First-principles data

Q: What does PBEsol + harmonic transition-state theory on rescaled r2SCAN geometries and vibrations give for diffusion of interstitial sulfur in tetragonal TiAl (space group P4/mmm) (parallel to [001] (fastest direction), S₂ pressure of 1 bar, dilute-solution approximation, ignoring compound precipitation) (remark: not checked against measurements; run without spin, though r2SCAN would give the crystal moments; beyond the dilute limit, so only a formal value)?
A: The base-10 logarithm of the permeability in atoms per meter per second at 100 °C is 0.5 and the base-10 logarithm of the permeability in atoms per meter per second at 400 °C is 8.3.

Task: estimate the r2SCAN + harmonic transition-state theory result for diffusion of interstitial fluorine in cubic Al (space group Fm3̄m) (at 1 bar F₂, assuming a dilute solution and no compound formation) (remark: not checked against measurements; beyond the dilute limit, so only a formal value).
Answer: base-10 logarithm of the permeability in atoms per meter per second at 100 °C 39.4, base-10 logarithm of the permeability in atoms per meter per second at 400 °C 30.1 and base-10 logarithm of the permeability in atoms per meter per second at 800 °C 25.8

Task: estimate the RPBE + harmonic transition-state theory on rescaled r2SCAN geometries and vibrations result for diffusion of interstitial chlorine in cubic Mo₃Al (space group Pm3̄n) (at 1 bar Cl₂, assuming a dilute solution and no compound formation) (remark: not checked against measurements).
Answer: base-10 logarithm of the permeability in atoms per meter per second at 100 °C -74.0, base-10 logarithm of the permeability in atoms per meter per second at 400 °C -33.2 and base-10 logarithm of the permeability in atoms per meter per second at 800 °C -14.3

Task: estimate the PBEsol + harmonic transition-state theory on rescaled r2SCAN geometries and vibrations result for diffusion of interstitial boron in cubic Ni₃Si (space group Pm3̄m) (p(B₂H₆) = p(H₂) = 1 bar, assuming a dilute solution and no compound formation) (remark: not checked against measurements; beyond the dilute limit, so only a formal value).
Answer: base-10 logarithm of the permeability in atoms per meter per second at 400 °C 11.4 and base-10 logarithm of the permeability in atoms per meter per second at 800 °C 17.7

Task: estimate the r2SCAN+rVV10 + harmonic transition-state theory on rescaled r2SCAN geometries and vibrations result for diffusion of interstitial carbon in tetragonal TiAl₃ (space group I4/mmm) (approximately isotropic, value for the fastest direction, CH₄ and H₂ at 1 bar each, hypothetical dilute solid solution with no compound phases) (remark: not checked against measurements).
Answer: base-10 logarithm of the permeability in atoms per meter per second at 100 °C -17.9 and base-10 logarithm of the permeability in atoms per meter per second at 400 °C 2.6

Q: What does RPBE + harmonic transition-state theory on rescaled r2SCAN geometries and vibrations give for diffusion of interstitial oxygen in cubic W (space group Pm3̄n) (at 1 bar O₂, assuming a dilute solution and no compound formation) (remark: the same calculation in r2SCAN missed its lab check on diffusivities)?
A: The base-10 logarithm of the permeability in atoms per meter per second at 100 °C is 0.7, the base-10 logarithm of the permeability in atoms per meter per second at 400 °C is 8.2 and the base-10 logarithm of the permeability in atoms per meter per second at 800 °C is 11.7.

Q: What does PBEsol + harmonic transition-state theory on rescaled r2SCAN geometries and vibrations give for diffusion of interstitial fluorine in cubic OsAl (space group Pm3̄m) (p(HF) = p(H₂) = 1 bar, assuming a dilute solution and no compound formation) (remark: not checked against measurements)?
A: The base-10 logarithm of the permeability in atoms per meter per second at 100 °C is -43.4, the base-10 logarithm of the permeability in atoms per meter per second at 400 °C is -16.1 and the base-10 logarithm of the permeability in atoms per meter per second at 800 °C is -3.3.

Q: What does PBEsol + harmonic transition-state theory on rescaled r2SCAN geometries and vibrations give for N migration by the interstitial mechanism in Pt (space group Fm-3m) (under 1 bar each of NH3 and H2, as if the solution stayed dilute and no compound formed) (remark: the same calculation in r2SCAN missed its lab check on diffusivities; run without spin, though r2SCAN would give the crystal moments)?
A: The base-10 logarithm of the permeability in atoms per meter per second at 100 °C is -39.2, the base-10 logarithm of the permeability in atoms per meter per second at 400 °C is -11.1 and the base-10 logarithm of the permeability in atoms per meter per second at 800 °C is 2.2.

Task: estimate the r2SCAN+rVV10 + harmonic transition-state theory on rescaled r2SCAN geometries and vibrations result for N migration by the interstitial mechanism in RhAl (space group Pm-3m) (under 1 bar each of NH3 and H2, as if the solution stayed dilute and no compound formed) (remark: not checked against measurements).
Answer: base-10 logarithm of the permeability in atoms per meter per second at 100 °C -26.6, base-10 logarithm of the permeability in atoms per meter per second at 400 °C -4.2 and base-10 logarithm of the permeability in atoms per meter per second at 800 °C 6.4

Q: What does PBEsol + harmonic transition-state theory on rescaled r2SCAN geometries and vibrations give for O migration by the interstitial mechanism in AuAl2 (space group Fm-3m) (under 1 bar each of H2O and H2, as if the solution stayed dilute and no compound formed) (remark: not checked against measurements)?
A: The base-10 logarithm of the permeability in atoms per meter per second at 100 °C is 7.7, the base-10 logarithm of the permeability in atoms per meter per second at 400 °C is 13.4 and the base-10 logarithm of the permeability in atoms per meter per second at 800 °C is 16.2.

Q: What does PBEsol + harmonic transition-state theory on rescaled r2SCAN geometries and vibrations give for diffusion of interstitial carbon in cubic Al₃Sc (space group Pm3̄m) (p(CH₄) = p(H₂) = 1 bar, assuming a dilute solution and no compound formation) (remark: not checked against measurements)?
A: The base-10 logarithm of the permeability in atoms per meter per second at 100 °C is -23.8, the base-10 logarithm of the permeability in atoms per meter per second at 400 °C is -0.6 and the base-10 logarithm of the permeability in atoms per meter per second at 800 °C is 10.4.

Q: What does r2SCAN + harmonic transition-state theory give for diffusion of interstitial bromine in orthorhombic TiSi₂ (space group Fddd) (in its equilibrium configuration Br kicks out a host Si and occupies its site, along the fastest diffusion direction [001] (a shortest, c longest), HBr and H₂ partial pressures of 1 bar each, assuming a dilute solution and no compound formation) (remark: not checked against measurements; the small cell strains the saddle, raising its energy)?
A: The base-10 logarithm of the permeability in atoms per meter per second at 100 °C is -76.2, the base-10 logarithm of the permeability in atoms per meter per second at 400 °C is -34.7 and the base-10 logarithm of the permeability in atoms per meter per second at 800 °C is -15.4.